Calculated properties

With PBEsol, we obtain for TiCoPtGa in I-4m2 (at 8 GPa) an average volume per atom of 12.9 Å³/atom.